DFT (PBE) predicts that Li3Ta2NbO9 (P-3m1, No. 164) has a formation energy per atom of -2.55 eV atom⁻¹.

MACE-MPA-0+D3(BJ) (machine-learned potential) predicts that Li3AuO2 (R-3c, No. 167) has a formation energy per atom of -1.41 eV atom⁻¹.